First-principles data

Q: What does r2SCAN+rVV10 give for a neutral $\mathrm{V_{C}}$ center in ZnC (P-3m1, trigonal) (simulation box of 36 atoms) (remark: doubtful)?
A: The density of states within about 0.4 eV of the Fermi energy is 0.196 states/eV per atom.

Task: estimate the WC result for Ru$_{2}$PtAl$_{3}$ (Cmmm, orthorhombic).
Answer: density of states within about 0.4 eV of the Fermi energy 0.366 states/eV per atom